Computed values

1. monoclinic HfO₂, W at an interstitial site, -3 charge state, S = 1/2, symmetry close to C1: PBEsol on HSE06 geometries (remark: this charge is never the stable one) total hafnium spin population 0.24 electrons, total oxygen spin population 0.34 electrons, total tungsten spin population 0.42 electrons